Calculations on the decomposition of surface-bound SiH2SiH2SiH2 to surface-bound SiH2SiH2 and SiH2 on silicon-terminated Mo5Si3(110) with rev-vdW-DF2 (remark: the saddle has no imaginary mode on a rigid slab) yield a Si-Si distance in the transition state (breaking bond) of 2.85 Å, a net Bader charge on the adsorbate in the transition state of -0.42 e and a zero-point correction to the forward barrier of -0.05 eV.